First-principles data

According to DFT (PBEsol), the (110) face of BN (space group F-43m, no. 216) (6.4 Å film) has a surface energy of 3.18 J/m2.
At the DFT (PBE) level, the (100) face of RbTlO (space group P4/nmm, no. 129) (12.7 Å film) (remark: doubtful: it includes the strain energy of another functional's geometry) shows a surface energy of 0.17 J/m2.